| Compound | Space group | Functional | Result |
|---|---|---|---|
| IrRuBaO6 | P312 | r2SCAN meta-GGA | electron eff. mass (ab plane) 1.5 m_0; electron effective mass along c 30 m_0 |
| NpBa2Na3S6 | C2/m | r2SCAN+rVV10 | effective electron mass in the b direction 3.5 m_0; electron m* (∥ a) 5.5 m_0 |
| Bi2ZnBa2 | Cmc21 | r2SCAN+rVV10 | effective electron mass in the b direction 0.084 m_0; electron m* (∥ a) 0.12 m_0; electron effective mass along c 0.12 m_0 |
| Mo2CoCsO8 | C2/m | r2SCAN+U | effective electron mass in the b direction 0.96 m_0; electron m* (∥ a) 6.1 m_0 |